Q: What does r2SCAN give for the (111) surface of TbCu4Ag (space group F-43m) (ending in Tb over Cu)?
A: The electron work function is 3.03 eV.